DFT results

| crystal | symmetry | system | functional | cell volume per atom [Å^3/atom] |
|---|---|---|---|---|
| NaLiSrSiO4 | I-4 | -3% biaxial strain in the (001) plane | AM05 | 11.8 |